Crystal & Space group & System & Method & Mean density of states in a window of roughly ±0.4 eV centred on E_F [states/eV per atom] \\
\hline
CaLa2Bi9 & P4/mmm & neutral hydrogen interstitial defect, cell size N_atoms = 24 & PBEsol & 0.514 \\
Sr2ScAu4Ga3 & P-4m2 & - & r2SCAN & 0.553 \\
Ga3AlN2As2 & Pm & neutral aluminum on the arsenic site (next to 1 Al and 3 Ga), cell size N_atoms = 32 & HSE06 & 0.098 \\
Sc2AgGa & P4/mmm & neutral Ag-on-Ga antisite, 32-atom cell & vdW-DF2 & 0.904 \\
Sc8InS4 & I4/m & neutral scandium vacancy (site 1 of 2), cell size N_atoms = 26 & PBEsol & 0.745 \\
V4Au2CN & P-3m1 & - & HSE03 & 0.515 \\
La4Pt3Pb & Pmm2 & - & PBEsol & 0.700 \\
Pd & Fm-3m & W substituting for Pd, 1 in 27 & AM05 & 1.419 \\
Ti3W & Cmcm & neutral tungsten vacancy, cell size N_atoms = 32 & BEEF-vdW & 1.421 \\
YNbN2 & P63/mmc & substitutional zirconium on the niobium site, 1 out of 8 & HSE06 & 0.103 \\
MoVS4 & - & neutral S vacancy (next to 1 Mo and 2 V) in a sheet, 36-atom cell & N12 & 0.436 \\
Ca9In3O2 & P-3m1 & substitutional tin on the indium site (site 2 of 2), 1 out of 6 & MS1 & 0.599 \\